Relaxed structures from a DFT study of P on Si's site at the C core of the basal 90° Shockley partial in SiC (P63mc)

They can include metastable forms and reference structures, such as a clean host or a free molecule. Learned potentials proposed many of the starting structures, and made any amorphous part.

The defect in the dipole's cell (C448PSi447, net moment 1 μB), relaxed in r2SCAN:
896
Lattice="19.5304 -20.1947 -1.4829 17.7455 20.1947 1.5496 0 0 12.3107" pbc="T T T"
C 7.015 -2.98 -0.083
Si 5.334 -2.254 -0.101
C 19.108 -17.969 -0.027
Si 20.902 -17.345 -0.03
C 20.986 -15.45 -0.007
C 15.692 -15.424 -0.005
Si 17.463 -14.803 -0.003
Si 22.776 -14.825 -0.002
C 17.5 -12.907 0.016
C 22.815 -12.92 0.023
Si 15.736 -12.279 0.019
Si 21.041 -12.285 0.022
Si 26.389 -12.31 0.045
C 10.428 -10.417 0.026
C 15.736 -10.396 0.035
C 21.051 -10.39 0.039
Si 13.962 -9.785 0.036
Si 19.272 -9.76 0.041
Si 24.619 -9.744 0.047
C 8.648 -7.952 0.006
Si 10.419 -7.363 0.039
C 31.815 -5.317 0.032
Si 6.934 -4.855 -0.031
Si 28.181 -4.564 0.039
C 33.742 -2.812 0.002
C 28.17 -2.594 0.014
Si 31.971 -2.146 -0.007
C 26.399 -10.394 0.05
C 13.94 -7.901 0.053
C 19.248 -7.862 0.059
C 24.615 -7.828 0.06
C 29.973 -7.823 0.052
Si 15.695 -7.262 0.059
Si 21.022 -7.229 0.062
Si 26.4 -7.171 0.062
C 10.413 -5.506 0.061
C 15.637 -5.367 0.081
C 20.964 -5.338 0.08
C 26.383 -5.253 0.073
Si 12.139 -4.839 0.078
Si 17.391 -4.728 0.084
Si 22.737 -4.689 0.084
C 12.102 -2.915 0.077
C 17.259 -2.834 0.099
C 22.613 -2.798 0.107
Si 10.307 -2.4 0.145
Si 15.479 -2.206 0.135
Si 20.791 -2.184 0.105
Si 26.217 -2.064 0.111
C 15.255 -0.332 0.148
C 20.564 -0.303 0.12
Si 18.768 0.325 0.118
C 25.813 -0.222 0.235
Si 13.44 0.271 0.206
Si 24.037 0.365 0.156
C 9.898 -0.573 0.451
C 8.313 -0.56 1.098
C 4.443 -2.876 1.45
Si 7.895 -2.393 1.44
C 2.937 -0.318 1.416
C 29.641 -0.19 1.376
Si 4.76 0.294 1.368
C 4.941 2.184 1.431
Si 6.776 2.771 1.439
Si 18.246 -17.334 1.515
C 23.659 -15.47 1.532
C 18.331 -15.44 1.533
Si 14.833 -14.78 1.537
Si 20.11 -14.812 1.535
Si 7.766 -7.354 1.539
C 7.783 -5.495 1.521
C 31.004 -2.758 1.542
Si 2.716 -2.214 1.454
Si 34.673 -2.184 1.535
Si 29.211 -2.037 1.521
C 34.89 -0.291 1.507
Si 36.688 0.333 1.511
Si 31.417 0.383 1.464
C 31.591 2.275 1.516
Si 33.36 2.879 1.525
Si 28.166 3.012 1.536
C 6.821 4.678 1.494
Si 29.948 5.445 1.549
Si 10.43 10.443 1.543
C 15.801 12.309 1.532
C 21.101 12.282 1.534
Si 17.585 12.932 1.529
Si 22.871 12.884 1.535
Si 12.243 12.978 1.53
C 17.648 14.824 1.508
C 22.91 14.763 1.512
Si 14.101 15.487 1.508
Si 19.436 15.452 1.503
C 19.561 17.349 1.472
Si 17.814 17.996 1.476
C 14.858 -12.894 1.555
C 20.152 -12.912 1.557
C 25.489 -12.943 1.576
Si 13.091 -12.277 1.557
Si 18.383 -12.283 1.558
Si 23.712 -12.292 1.567
C 13.087 -10.406 1.571
C 18.387 -10.392 1.576
C 23.725 -10.387 1.582
Si 11.312 -9.812 1.568
Si 16.613 -9.766 1.578
Si 21.942 -9.753 1.582
Si 27.291 -9.742 1.592
C 11.301 -7.945 1.578
C 16.585 -7.872 1.595
C 21.926 -7.849 1.598
C 27.296 -7.816 1.598
Si 13.051 -7.303 1.593
Si 18.351 -7.243 1.6
Si 23.707 -7.205 1.602
Si 29.08 -7.163 1.59
C 13.015 -5.418 1.616
C 18.289 -5.353 1.619
C 23.662 -5.309 1.618
C 29.093 -5.232 1.58
Si 9.543 -4.923 1.603
Si 14.752 -4.753 1.629
Si 20.052 -4.712 1.623
Si 30.926 -4.655 1.568
Si 25.445 -4.639 1.62
C 19.923 -2.82 1.64
C 25.345 -2.745 1.648
Si 18.12 -2.199 1.646
Si 23.484 -2.151 1.649
C 10.508 2.083 1.648
C 15.934 2.202 1.644
C 21.244 2.23 1.633
C 26.429 2.386 1.623
Si 12.301 2.767 1.644
Si 17.702 2.839 1.632
Si 22.989 2.873 1.629
C 12.238 4.667 1.6
C 17.613 4.726 1.606
C 22.92 4.76 1.603
C 28.179 4.867 1.55
Si 8.626 5.29 1.56
Si 14.021 5.332 1.601
Si 19.381 5.365 1.601
Si 24.666 5.425 1.592
C 8.637 7.22 1.554
C 13.991 7.238 1.577
C 19.338 7.257 1.58
C 24.642 7.299 1.577
C 29.954 7.319 1.565
Si 12.204 7.867 1.568
Si 17.559 7.879 1.576
Si 22.87 7.891 1.577
Si 28.179 7.915 1.567
C 12.206 9.778 1.55
C 17.551 9.77 1.556
C 22.857 9.765 1.562
Si 15.777 10.408 1.551
Si 21.089 10.395 1.555
Si 26.397 10.375 1.567
C 9.575 -3.089 1.659
C 14.647 -2.858 1.658
Si 12.878 -2.249 1.685
C 17.912 -0.316 1.658
C 23.199 -0.278 1.686
Si 16.11 0.314 1.68
Si 21.412 0.338 1.661
C 12.576 -0.379 1.759
Si 26.633 0.529 1.811
Si 10.7 0.189 1.894
Si 7.49 0.21 2.751
C 5.625 -0.36 2.877
Si 28.818 0.54 2.885
Si 20.902 -17.345 3.047
Si 6.936 -4.855 3.046
C 7.022 -2.981 2.992
Si 5.338 -2.254 2.975
C 32.251 -0.262 3.013
Si 2.076 0.321 2.964
Si 34.041 0.348 3.043
C 7.686 2.106 2.968
C 2.245 2.213 2.986
Si 4.056 2.828 2.979
Si 5.93 5.336 3.034
C 14.979 14.84 3.049
C 20.292 14.807 3.046
Si 22.071 15.421 3.042
Si 16.78 15.466 3.044
C 16.902 17.363 3.02
C 19.108 -17.969 3.051
C 20.986 -15.45 3.07
C 15.692 -15.424 3.072
Si 17.463 -14.803 3.075
Si 22.776 -14.825 3.075
C 17.5 -12.907 3.094
C 22.815 -12.92 3.1
Si 15.736 -12.278 3.096
Si 21.041 -12.285 3.099
Si 26.389 -12.31 3.122
C 10.428 -10.417 3.104
C 15.735 -10.395 3.113
C 21.051 -10.389 3.117
C 26.399 -10.394 3.128
Si 13.962 -9.782 3.113
Si 19.272 -9.76 3.119
Si 24.619 -9.743 3.125
C 8.648 -7.953 3.084
C 13.939 -7.898 3.13
C 19.247 -7.862 3.136
C 24.615 -7.828 3.138
C 29.973 -7.823 3.13
Si 10.418 -7.362 3.117
Si 15.695 -7.261 3.138
Si 21.021 -7.229 3.14
Si 26.4 -7.17 3.139
C 10.412 -5.509 3.14
C 31.815 -5.317 3.11
Si 28.18 -4.564 3.117
C 33.742 -2.812 3.079
C 28.17 -2.594 3.091
Si 31.971 -2.146 3.07
C 34.211 2.24 3.061
C 29.01 2.397 3.058
Si 9.542 2.696 3.139
Si 30.766 2.937 3.061
C 9.528 4.627 3.117
C 14.934 4.71 3.145
C 20.274 4.737 3.144
C 25.545 4.828 3.132
C 30.814 4.816 3.084
Si 11.32 5.298 3.131
Si 16.711 5.355 3.14
Si 22.032 5.379 3.138
Si 27.301 5.459 3.098
C 11.311 7.219 3.109
C 16.671 7.252 3.118
C 21.995 7.267 3.119
C 27.294 7.325 3.105
Si 9.531 7.869 3.093
Si 14.885 7.874 3.113
Si 20.221 7.882 3.116
Si 25.52 7.907 3.113
C 9.537 9.79 3.082
C 14.882 9.772 3.093
C 20.208 9.767 3.097
C 25.511 9.772 3.106
Si 13.105 10.419 3.087
Si 18.439 10.403 3.092
Si 23.738 10.382 3.098
C 13.128 12.329 3.071
C 18.459 12.299 3.071
C 23.74 12.258 3.079
Si 14.921 12.946 3.068
Si 20.235 12.917 3.069
C 15.641 -5.374 3.16
C 20.963 -5.338 3.158
C 26.383 -5.253 3.15
Si 12.136 -4.823 3.163
Si 17.391 -4.727 3.164
Si 22.736 -4.689 3.162
C 12.083 -2.935 3.199
C 17.271 -2.834 3.184
C 22.612 -2.798 3.184
Si 10.321 -2.406 3.234
Si 15.483 -2.216 3.202
Si 20.789 -2.185 3.182
Si 26.216 -2.064 3.188
C 15.251 -0.333 3.224
C 20.563 -0.303 3.197
Si 18.767 0.323 3.195
Si 24.037 0.364 3.234
C 13.243 2.169 3.194
C 18.601 2.215 3.174
C 23.862 2.258 3.172
Si 15.019 2.821 3.179
Si 20.357 2.851 3.168
Si 25.572 2.96 3.161
C 25.813 -0.222 3.312
Si 13.429 0.281 3.275
C 9.899 -0.575 3.527
C 8.313 -0.558 4.177
Si 4.761 0.294 4.445
C 4.446 -2.876 4.527
Si 7.894 -2.391 4.52
Si 2.718 -2.214 4.531
C 2.938 -0.318 4.493
C 29.641 -0.19 4.454
Si 31.417 0.383 4.542
C 4.941 2.184 4.509
Si 6.777 2.771 4.516
C 18.015 19.892 4.53
Si 18.246 -17.334 4.593
C 23.659 -15.47 4.61
C 18.331 -15.44 4.61
Si 14.833 -14.78 4.614
Si 20.11 -14.812 4.613
C 14.858 -12.893 4.632
C 20.152 -12.912 4.634
Si 13.091 -12.276 4.634
Si 18.383 -12.283 4.636
Si 23.712 -12.292 4.645
C 13.088 -10.405 4.649
Si 11.312 -9.811 4.646
Si 7.766 -7.354 4.616
C 7.782 -5.496 4.6
Si 30.926 -4.655 4.646
C 31.004 -2.758 4.62
Si 34.673 -2.184 4.613
Si 29.211 -2.037 4.599
C 34.89 -0.291 4.584
Si 36.688 0.333 4.588
C 31.591 2.275 4.594
Si 33.36 2.879 4.602
Si 28.166 3.012 4.614
C 6.822 4.678 4.572
C 28.179 4.867 4.628
Si 8.626 5.291 4.638
Si 29.948 5.445 4.627
C 8.637 7.221 4.632
C 29.954 7.319 4.643
Si 12.204 7.867 4.646
Si 28.179 7.915 4.645
C 12.206 9.778 4.628
C 17.551 9.77 4.634
C 22.857 9.765 4.639
Si 10.429 10.443 4.621
Si 15.777 10.408 4.629
Si 21.089 10.395 4.633
Si 26.397 10.375 4.644
C 15.801 12.309 4.609
C 21.101 12.283 4.612
Si 17.585 12.932 4.606
Si 22.872 12.884 4.613
Si 12.243 12.978 4.608
C 17.648 14.824 4.586
C 22.912 14.763 4.589
Si 14.101 15.487 4.585
Si 19.437 15.452 4.58
C 19.561 17.349 4.55
Si 17.815 17.996 4.554
C 25.489 -12.943 4.654
C 18.387 -10.392 4.654
C 23.725 -10.387 4.66
Si 16.613 -9.766 4.656
Si 21.942 -9.752 4.66
Si 27.291 -9.742 4.67
C 11.301 -7.946 4.656
C 16.585 -7.873 4.674
C 21.926 -7.849 4.676
C 27.296 -7.816 4.675
Si 13.051 -7.301 4.671
Si 18.351 -7.243 4.678
Si 23.706 -7.205 4.679
Si 29.08 -7.163 4.667
C 13.017 -5.423 4.697
C 18.29 -5.354 4.698
C 23.661 -5.309 4.696
C 29.093 -5.232 4.657
Si 9.541 -4.921 4.68
Si 14.751 -4.754 4.705
Si 20.052 -4.712 4.701
Si 25.445 -4.639 4.698
C 9.563 -3.088 4.744
C 14.648 -2.859 4.735
C 19.927 -2.82 4.72
C 25.344 -2.745 4.725
Si 18.125 -2.2 4.724
Si 23.482 -2.152 4.726
C 17.912 -0.316 4.737
Si 21.412 0.337 4.738
C 10.509 2.085 4.724
C 15.935 2.202 4.722
C 21.244 2.229 4.71
C 26.429 2.386 4.701
Si 12.302 2.772 4.722
Si 17.701 2.839 4.71
Si 22.988 2.873 4.707
C 12.237 4.672 4.679
C 17.613 4.726 4.683
C 22.919 4.76 4.68
Si 14.021 5.334 4.678
Si 19.381 5.365 4.679
Si 24.666 5.424 4.67
C 13.992 7.239 4.655
C 19.339 7.257 4.658
C 24.642 7.299 4.655
Si 17.559 7.88 4.654
Si 22.87 7.891 4.654
Si 12.87 -2.259 4.758
C 12.575 -0.379 4.837
C 23.199 -0.279 4.763
Si 16.107 0.312 4.753
Si 26.633 0.529 4.888
Si 10.703 0.189 4.967
Si 7.492 0.209 5.827
C 5.625 -0.36 5.955
Si 2.076 0.321 6.042
Si 28.818 0.54 5.963
C 7.687 2.106 6.046
C 19.108 -17.969 6.128
Si 20.902 -17.345 6.125
C 20.986 -15.45 6.148
C 15.692 -15.424 6.15
Si 6.936 -4.855 6.123
C 7.021 -2.98 6.074
Si 5.338 -2.254 6.054
Si 31.971 -2.146 6.148
C 32.251 -0.262 6.091
Si 34.041 0.348 6.12
C 2.245 2.213 6.064
C 34.211 2.24 6.139
C 29.01 2.397 6.136
Si 4.056 2.828 6.056
Si 30.766 2.937 6.138
Si 5.93 5.336 6.112
C 13.128 12.329 6.149
C 18.459 12.299 6.149
Si 14.921 12.946 6.145
Si 20.235 12.917 6.147
C 14.979 14.84 6.127
C 20.293 14.807 6.124
Si 22.072 15.421 6.12
Si 16.78 15.466 6.122
C 16.902 17.363 6.098
Si 17.463 -14.803 6.153
Si 22.776 -14.825 6.153
C 17.5 -12.907 6.172
C 22.815 -12.92 6.178
Si 15.736 -12.278 6.174
Si 21.041 -12.285 6.177
Si 26.389 -12.31 6.2
C 10.429 -10.417 6.182
C 15.735 -10.395 6.191
C 21.051 -10.389 6.195
C 26.399 -10.394 6.205
Si 13.962 -9.782 6.191
Si 19.272 -9.76 6.196
Si 24.619 -9.743 6.203
C 8.648 -7.953 6.162
C 13.939 -7.898 6.209
C 19.247 -7.862 6.214
C 24.615 -7.828 6.215
C 29.973 -7.823 6.207
Si 10.418 -7.362 6.194
Si 15.695 -7.261 6.216
Si 21.021 -7.229 6.218
Si 26.4 -7.17 6.217
C 10.412 -5.509 6.218
C 15.641 -5.374 6.239
C 20.963 -5.338 6.236
C 26.383 -5.253 6.228
C 31.815 -5.317 6.187
Si 12.136 -4.823 6.239
Si 17.391 -4.727 6.241
Si 22.736 -4.689 6.24
Si 28.18 -4.564 6.195
C 33.742 -2.812 6.157
C 28.17 -2.594 6.169
C 23.862 2.258 6.25
Si 9.542 2.696 6.214
Si 20.357 2.851 6.246
Si 25.572 2.96 6.238
C 9.529 4.627 6.195
C 14.934 4.71 6.223
C 20.274 4.737 6.221
C 25.545 4.828 6.209
C 30.814 4.816 6.161
Si 11.32 5.299 6.209
Si 16.711 5.355 6.218
Si 22.032 5.379 6.216
Si 27.301 5.46 6.175
C 11.311 7.22 6.187
C 16.671 7.252 6.196
C 21.995 7.267 6.196
C 27.294 7.325 6.182
Si 9.531 7.869 6.171
Si 14.885 7.874 6.19
Si 20.221 7.882 6.193
Si 25.52 7.907 6.191
C 9.537 9.79 6.16
C 14.882 9.772 6.171
C 20.208 9.767 6.175
C 25.511 9.771 6.184
Si 13.105 10.419 6.165
Si 18.439 10.403 6.169
Si 23.738 10.382 6.176
C 23.74 12.258 6.157
C 12.084 -2.935 6.296
C 17.271 -2.834 6.264
C 22.612 -2.798 6.263
Si 10.322 -2.405 6.31
Si 15.483 -2.216 6.271
Si 20.789 -2.185 6.262
Si 26.216 -2.064 6.266
C 15.251 -0.333 6.301
C 20.563 -0.303 6.275
Si 13.429 0.282 6.344
Si 18.767 0.323 6.272
Si 24.037 0.364 6.311
C 13.243 2.17 6.274
C 18.601 2.215 6.252
Si 15.02 2.821 6.256
C 25.813 -0.222 6.39
C 9.9 -0.574 6.605
C 8.314 -0.558 7.256
C 29.641 -0.19 7.532
Si 4.761 0.294 7.522
C 4.443 -2.876 7.604
Si 7.896 -2.391 7.6
Si 2.716 -2.214 7.608
C 2.937 -0.318 7.571
Si 31.417 0.383 7.62
C 4.941 2.184 7.586
Si 6.777 2.771 7.593
C 6.821 4.678 7.649
C 19.561 17.349 7.627
Si 17.815 17.996 7.631
C 18.015 19.892 7.608
Si 18.246 -17.334 7.67
C 23.659 -15.47 7.688
C 18.331 -15.44 7.688
Si 14.833 -14.78 7.692
Si 20.11 -14.812 7.69
C 14.858 -12.894 7.71
C 20.152 -12.912 7.712
C 25.489 -12.943 7.732
Si 13.091 -12.277 7.712
Si 18.383 -12.283 7.714
Si 23.712 -12.292 7.722
C 13.087 -10.406 7.726
C 18.387 -10.392 7.732
C 23.725 -10.387 7.737
Si 11.312 -9.812 7.723
Si 16.613 -9.766 7.734
Si 21.942 -9.753 7.737
Si 27.291 -9.742 7.748
C 11.301 -7.945 7.734
Si 7.766 -7.354 7.694
Si 13.052 -7.302 7.749
Si 29.08 -7.163 7.745
C 7.783 -5.494 7.678
C 29.093 -5.232 7.735
Si 30.926 -4.655 7.724
C 31.004 -2.758 7.698
Si 34.673 -2.184 7.69
Si 29.211 -2.037 7.676
C 34.89 -0.291 7.662
Si 36.688 0.333 7.666
C 31.591 2.275 7.671
Si 33.36 2.879 7.68
Si 28.166 3.012 7.691
C 28.179 4.867 7.706
Si 8.626 5.29 7.715
Si 24.666 5.425 7.747
Si 29.948 5.445 7.704
C 8.637 7.22 7.71
C 13.991 7.239 7.732
C 19.339 7.258 7.735
C 24.642 7.299 7.733
C 29.954 7.319 7.72
Si 12.204 7.867 7.724
Si 17.559 7.88 7.731
Si 22.87 7.891 7.732
Si 28.179 7.915 7.723
C 12.206 9.778 7.706
C 17.551 9.77 7.712
C 22.857 9.765 7.717
Si 10.429 10.443 7.699
Si 15.777 10.408 7.706
Si 21.089 10.395 7.71
Si 26.397 10.375 7.722
C 15.801 12.309 7.687
C 21.101 12.283 7.69
Si 17.585 12.932 7.684
Si 22.872 12.885 7.691
Si 12.243 12.978 7.685
C 17.648 14.824 7.664
C 22.912 14.763 7.668
Si 14.101 15.487 7.663
Si 19.437 15.452 7.658
C 16.585 -7.872 7.753
C 21.926 -7.849 7.754
C 27.296 -7.816 7.753
Si 18.351 -7.243 7.757
Si 23.707 -7.205 7.757
C 13.016 -5.418 7.778
C 18.289 -5.353 7.778
C 23.662 -5.309 7.774
Si 9.543 -4.921 7.756
Si 14.752 -4.753 7.78
Si 20.052 -4.712 7.78
Si 25.445 -4.639 7.775
C 9.574 -3.087 7.828
C 14.647 -2.858 7.813
C 19.923 -2.82 7.801
C 25.345 -2.745 7.803
Si 12.878 -2.249 7.831
Si 18.12 -2.199 7.803
Si 23.483 -2.151 7.804
C 17.913 -0.316 7.815
C 23.199 -0.278 7.841
Si 16.111 0.314 7.825
Si 21.412 0.338 7.816
C 10.51 2.084 7.803
C 15.935 2.202 7.8
C 21.244 2.23 7.788
C 26.429 2.387 7.779
Si 12.302 2.769 7.799
Si 17.702 2.839 7.787
Si 22.989 2.873 7.785
C 12.237 4.669 7.759
C 17.613 4.726 7.761
C 22.92 4.76 7.758
Si 14.021 5.333 7.755
Si 19.381 5.365 7.756
C 12.576 -0.379 7.915
Si 10.703 0.191 8.041
Si 26.633 0.529 7.966
Si 7.489 0.211 8.903
C 5.624 -0.36 9.032
Si 28.818 0.54 9.041
C 7.016 -2.979 9.149
Si 5.334 -2.254 9.13
Si 2.076 0.321 9.119
C 7.686 2.106 9.123
C 2.245 2.213 9.141
Si 4.056 2.828 9.134
C 19.108 -17.969 9.206
Si 20.902 -17.345 9.203
C 20.986 -15.45 9.225
C 15.692 -15.424 9.228
Si 17.463 -14.803 9.23
Si 22.776 -14.825 9.231
C 17.5 -12.907 9.249
C 8.649 -7.951 9.239
Si 6.934 -4.855 9.201
C 33.742 -2.812 9.235
C 28.17 -2.594 9.247
Si 31.971 -2.146 9.226
C 32.251 -0.262 9.168
Si 34.041 0.348 9.198
C 34.211 2.24 9.217
C 29.01 2.397 9.213
Si 30.766 2.937 9.216
C 30.814 4.816 9.239
Si 5.93 5.336 9.189
Si 9.531 7.869 9.249
C 9.537 9.79 9.238
C 14.882 9.772 9.248
Si 13.105 10.419 9.242
Si 18.439 10.403 9.247
C 13.128 12.329 9.227
C 18.459 12.299 9.226
C 23.741 12.259 9.235
Si 14.921 12.946 9.223
Si 20.235 12.917 9.224
C 14.979 14.84 9.205
C 20.292 14.807 9.202
Si 22.071 15.421 9.197
Si 16.78 15.466 9.199
C 16.902 17.363 9.175
C 22.815 -12.92 9.256
Si 15.736 -12.279 9.252
Si 21.041 -12.285 9.255
Si 26.389 -12.31 9.278
C 10.428 -10.417 9.259
C 15.736 -10.396 9.268
C 21.051 -10.39 9.272
C 26.399 -10.394 9.283
Si 13.962 -9.785 9.268
Si 19.272 -9.76 9.274
Si 24.619 -9.744 9.28
C 13.94 -7.901 9.285
C 19.248 -7.862 9.292
C 24.615 -7.828 9.293
C 29.973 -7.823 9.285
Si 10.419 -7.362 9.271
Si 15.695 -7.262 9.294
Si 21.022 -7.229 9.296
Si 26.4 -7.171 9.295
C 10.414 -5.504 9.297
C 15.638 -5.368 9.319
C 20.964 -5.338 9.314
C 26.383 -5.253 9.306
C 31.815 -5.317 9.265
Si 12.14 -4.836 9.324
Si 17.391 -4.728 9.321
Si 22.737 -4.689 9.318
Si 28.181 -4.564 9.272
C 17.259 -2.834 9.349
C 22.613 -2.798 9.34
Si 15.478 -2.206 9.34
Si 20.791 -2.184 9.339
Si 26.217 -2.064 9.343
Si 18.769 0.325 9.35
C 18.602 2.216 9.329
C 23.862 2.258 9.328
Si 9.541 2.694 9.291
Si 15.021 2.819 9.335
Si 20.358 2.851 9.323
Si 25.572 2.96 9.316
C 9.529 4.625 9.274
C 14.933 4.707 9.3
C 20.274 4.738 9.299
C 25.545 4.828 9.287
Si 11.32 5.298 9.286
Si 16.71 5.354 9.295
Si 22.033 5.379 9.293
Si 27.301 5.459 9.253
C 11.311 7.219 9.265
C 16.67 7.251 9.273
C 21.995 7.267 9.274
C 27.294 7.325 9.26
Si 14.885 7.874 9.268
Si 20.221 7.882 9.271
Si 25.52 7.907 9.268
C 20.208 9.767 9.252
C 25.511 9.772 9.262
Si 23.738 10.383 9.253
C 12.103 -2.912 9.418
Si 10.308 -2.4 9.395
C 15.257 -0.332 9.377
C 20.564 -0.303 9.353
Si 13.443 0.276 9.41
Si 24.037 0.365 9.389
C 13.242 2.159 9.357
C 25.813 -0.222 9.468
C 9.899 -0.574 9.68
C 8.311 -0.557 10.334
C 2.937 -0.318 10.649
C 29.641 -0.19 10.609
Si 4.76 0.294 10.6
Si 18.246 -17.334 10.748
C 4.443 -2.876 10.682
Si 7.884 -2.39 10.675
Si 2.716 -2.214 10.686
C 34.89 -0.291 10.74
Si 36.688 0.333 10.744
Si 31.417 0.383 10.697
C 4.941 2.184 10.664
C 31.591 2.275 10.749
Si 6.776 2.771 10.671
C 6.821 4.678 10.727
C 17.648 14.824 10.741
C 22.911 14.763 10.745
Si 14.101 15.487 10.741
Si 19.436 15.452 10.735
C 19.56 17.349 10.705
Si 17.814 17.996 10.709
C 18.014 19.892 10.686
C 23.659 -15.47 10.765
C 18.331 -15.441 10.766
Si 14.833 -14.78 10.77
Si 20.111 -14.812 10.768
C 14.858 -12.894 10.788
C 20.152 -12.912 10.79
C 25.489 -12.943 10.809
Si 13.091 -12.277 10.79
Si 18.383 -12.284 10.791
Si 23.712 -12.292 10.8
C 13.087 -10.406 10.804
C 18.388 -10.393 10.809
C 23.725 -10.387 10.815
Si 11.311 -9.813 10.801
Si 16.613 -9.767 10.811
Si 21.942 -9.753 10.815
Si 27.291 -9.742 10.825
C 11.3 -7.947 10.811
C 16.586 -7.873 10.829
C 21.926 -7.849 10.831
C 27.296 -7.816 10.831
Si 7.766 -7.355 10.772
Si 13.052 -7.314 10.826
Si 18.352 -7.244 10.834
Si 23.707 -7.205 10.835
Si 29.08 -7.163 10.823
C 7.78 -5.495 10.755
C 29.094 -5.232 10.813
Si 9.537 -4.921 10.835
Si 30.926 -4.655 10.801
C 31.004 -2.758 10.775
Si 34.673 -2.184 10.768
Si 29.211 -2.037 10.754
Si 33.36 2.879 10.758
Si 28.166 3.012 10.769
C 12.236 4.668 10.835
C 17.613 4.726 10.839
C 22.92 4.76 10.836
C 28.179 4.867 10.783
Si 8.626 5.29 10.793
Si 14.021 5.332 10.833
Si 19.381 5.365 10.834
Si 24.666 5.425 10.825
Si 29.948 5.445 10.782
C 8.637 7.22 10.787
C 13.991 7.238 10.81
C 19.338 7.257 10.813
C 24.642 7.299 10.81
C 29.954 7.319 10.798
Si 12.204 7.867 10.801
Si 17.559 7.879 10.809
Si 22.87 7.891 10.81
Si 28.179 7.915 10.8
C 12.207 9.778 10.784
C 17.55 9.77 10.789
C 22.857 9.765 10.795
Si 10.43 10.443 10.776
Si 15.777 10.408 10.784
Si 21.089 10.395 10.788
Si 26.397 10.376 10.799
C 15.801 12.309 10.765
C 21.101 12.283 10.767
Si 17.585 12.932 10.762
Si 22.871 12.885 10.768
Si 12.243 12.978 10.763
C 13.017 -5.432 10.852
C 18.29 -5.354 10.854
C 23.662 -5.309 10.851
Si 14.742 -4.767 10.86
Si 20.053 -4.712 10.857
Si 25.445 -4.639 10.853
C 9.556 -3.088 10.898
C 14.588 -2.834 10.892
C 19.925 -2.82 10.876
C 25.345 -2.745 10.881
P 12.864 -2.265 10.914
Si 18.125 -2.197 10.88
Si 23.484 -2.151 10.882
C 17.914 -0.315 10.892
C 23.199 -0.278 10.919
Si 16.112 0.314 10.908
Si 21.412 0.338 10.894
C 10.515 2.075 10.882
C 15.937 2.201 10.877
C 21.245 2.23 10.866
C 26.429 2.386 10.856
Si 12.302 2.77 10.877
Si 17.704 2.839 10.865
Si 22.989 2.873 10.862
C 12.601 -0.444 10.99
Si 26.633 0.529 11.044
Si 10.681 0.181 11.128
Si 7.486 0.211 11.984
C 5.623 -0.36 12.11
Si 28.818 0.54 12.118
C 32.251 -0.262 12.246
Si 2.076 0.321 12.197
C 7.686 2.105 12.201
C 2.245 2.213 12.219
Si 4.056 2.828 12.212
Si 34.041 0.348 12.276
C 34.211 2.24 12.294
C 29.01 2.397 12.291
Si 30.766 2.937 12.294
C 9.529 4.624 12.349
C 30.814 4.816 12.317
Si 5.93 5.336 12.267
Si 27.301 5.459 12.331
C 11.311 7.219 12.342
C 27.294 7.325 12.338
Si 9.531 7.869 12.327
Si 14.885 7.874 12.346
Si 20.221 7.882 12.349
Si 25.52 7.907 12.346
C 9.537 9.79 12.315
C 14.882 9.771 12.326
C 20.208 9.767 12.33
C 25.511 9.772 12.339
Si 13.105 10.419 12.32
Si 18.439 10.403 12.325
Si 23.738 10.382 12.331
C 13.128 12.328 12.304
C 18.459 12.299 12.304
C 23.74 12.258 12.312
Si 14.921 12.946 12.301
Si 20.235 12.917 12.302
C 14.979 14.84 12.282
C 20.292 14.807 12.279
Si 22.071 15.421 12.275
Si 16.78 15.466 12.277
C 16.902 17.363 12.253
C 13.24 2.153 12.42
C 18.602 2.216 12.408
C 23.862 2.258 12.405
Si 9.542 2.694 12.373
Si 15.02 2.816 12.41
Si 20.358 2.851 12.401
Si 25.572 2.96 12.394
C 14.932 4.705 12.378
C 20.274 4.738 12.377
C 25.545 4.828 12.365
Si 11.32 5.298 12.364
Si 16.71 5.353 12.373
Si 22.032 5.379 12.371
C 16.67 7.25 12.351
C 21.995 7.267 12.352
C 18.014 19.892 13.763
